Within DD-r²SCAN, a vacancy of O in HfO2 (Pca21) (in its lowest form at each charge) (remark: the supercell may bias an open shell's anisotropy; not checked against measurements) is found to have a linear strain dependence of the formation energy under in-plane biaxial tension on (001), defect charge +1, Fermi level pinned at the valence band edge of 43 meV/% and a formation energy change per unit tensile strain under [100] uniaxial stress, q = +1, E_F at the valence band maximum of -2 meV/%.